Simulation summary

Within HSE06+D3, Te₄O₆Cl₃F (space group P1) (remark: doubtful: the cell and its end members may not have kept one structure) is found to have an energy of mixing from Te2O3F2 and Te2O3Cl2 in the P-1 structure of 11.01 meV/atom.